DFT results

* Zr2CO in P4/mmm: MACE-MPA-0 (machine-learned potential) bulk modulus 252 GPa
* Ni3MgO4 in Pm-3n: PBE bulk modulus 194 GPa
* HfTaNb2N4 in C2/m: PET-OMat-S (machine-learned potential) bulk modulus 273 GPa
* FeCo2Pt4 in R-3m: PET-OMat-S (machine-learned potential) bulk modulus 198 GPa
* RuCo2PdSi8 in P2/m: MACE-MPA-0 (machine-learned potential) bulk modulus 167 GPa
* GaIn2BBi4 in P3m1: PET-OMat-S (machine-learned potential) bulk modulus 36 GPa
* pyrite-type CdSe2 in Pa-3: PET-OMAD-S (machine-learned potential) bulk modulus 54 GPa
* HfNb3C2N2 in P-6m2, same cell size and shape as TiNb3C2N2: PBE bulk modulus 350 GPa